{"formula": "α-cristobalite SiO2(101) with 4.9 OCH3 per nm²", "case": "recoil ejection of O(CH3) from the surface, kick along the outward normal to the group O(CH3) as a whole, which has 1 O-Si bond to the surface and whose O lies 1.83 Å below the highest atom, 1.63 nm² cell at 0 K, one trajectory after a recoil of 7.224 eV", "xc": "r2SCAN molecular dynamics", "kinetic energy of the O(CH3) along the normal (at 177.69 fs) [eV]": 0.19}